Computed values

compound  system  functional  remark  Fermi level position above the Si0.5Ge0.5 VBM where the stable charge state changes between 0 and -1 [eV]
Ge dangling bond (backed by two Si and one Ge) with added OH near the interface of SiO2 on relaxed Si0.5Ge0.5(001)  within Si0.5Ge0.5, 0.5 Å from interface no. 2  HSE  one site in one model; one charge is only metastable; a lower structure may be missing; the passivant doesn't stay bonded at the defect; the defect moves or rebonds away from this site; its rebonding leaves an atom further out short of a bond; its depth differs with its charge; this method missed its lab check  1.55